DFT results

At the r²SCAN level, monoclinic Y$_2$Ti$_2$O$_7$ (P2$_1$) shows a mean Bader basin volume V$_{Bader}$ of Y of 12.1 Å^3, a mean Bader basin volume V$_{Bader}$ of Ti of 6.9 Å^3 and a mean Bader basin volume V$_{Bader}$ of O of 12.9 Å^3.